Simulation summary

crystal & space group & case & theory & remark & result & experiment \\
\hline
ordered Ba$_{0.5}$Sr$_{0.5}$Tl$_3$ & P4/mmm & wavelength: 633, thickness: 10 & DFT-PBE & - & lowest principal plasma energy 5.83 eV; reflectance at 633 nm 83 %; plasmonic quality factor −ε$_1$/ε$_2$ at 633 nm 2.34; perceptual lightness L* 90; a* (redness/greenness) 4; CIE 1976 colour parameter b* 5 & - \\
Ag$_2$HgSiSe$_4$ & Pc & - & r²SCAN+rVV10 & - & electron density-of-states effective mass 0.12 m0; electron effective mass in the lightest direction 0.11 m0; electron effective mass in the heaviest direction 0.14 m0; splitting between the lowest and next conduction bands at the conduction band minimum 1.16 eV; hole DOS mass 1.01 m0; hole effective mass in the lightest direction 0.40 m0 & - \\
PbCrO$_4$ & I4$_1$/amd & - & DFT-HSE06 & - & calculated E$_g$ 2.68 eV & PbCrO4 (P21/c): band gap 2.3 eV \\
Bi$_2$AuGeSe$_5$ & P2/m & - & r²SCAN+rVV10 & - & total magnetic moment per atom 0.00 μB per atom & - \\
KTlSe & P2$_1$/m & - & DFT-r2SCAN & - & mean atomic volume 34.9 A^3/atom & - \\
Y$_3$Ru$_2$Te$_2$ & R-3m & - & DFT-r2SCAN & the magnetic order is undecided & largest site-resolved magnetic moment 0.51 Bohr magnetons; μ_0M_s 0.08 T; abs((N_↑ − N_↓)/(N_↑ + N_↓)) at E$_F$ 22 %; ferromagnetic stabilization energy relative to the lowest competing magnetic order 1 meV per magnetic atom & - \\
NaBCl4 & I-42m & - & DFT-r2SCAN & - & mean atomic volume 23.4 A^3/atom & - \\
PdH & R3m & - & linear response in PBEsol & - & EPC constant λ 1.76 & - \\
Sr$_2$SbTe$_2$F$_3$ & P4/nmm & - & rev-vdW-DF2 & - & crystallographic density D$_x$ 5.28 g/cm^3 & - \\
Rb$_5$TaCu$_2$P$_4$ & P-1 & - & DFT-r2SCAN & - & formation energy from the elements -0.50 eV per atom & - \\
ThAl$_3$ & P6$_3$/mmc & - & DFT-r2SCAN & - & crystallographic density D$_x$ 6.13 g/cm^3; signed distance to the hull of all other phases (positive above) -35 meV atom⁻¹; cohesion energy 4.61 eV per atom; DOS at the Fermi level 0.55 per eV per atom & density 6.14 g/cm³ (hexagonal, powder, experimental density; X-ray density is identical) \\
T-YNbO$_4$ & - & - & r²SCAN+rVV10 & - & formation energy from the elements -3.51 eV per atom & - \\
KNaBr2 & R-3m & - & r²SCAN+rVV10 & - & crystallographic density D$_x$ 3.06 g/cm^3; signed distance to the hull of all other phases (positive above) 13 meV atom⁻¹; cohesion energy 3.13 eV per atom & - \\
Zr$_3$Cu$_3$Sb$_4$ & I-43d & - & DFT-r2SCAN & - & RMS Fermi velocity v$_F$,rms 2.12 10⁵ m/s & - \\
K$_2$BaCu$_3$Sb$_3$ & R-3c & - & r²SCAN+rVV10 & - & mean atomic volume 28.6 A^3/atom & - \\
Na2HgSnS4 & I-4 & - & DFT-HSE06 & - & calculated E$_g$ 2.57 eV & - \\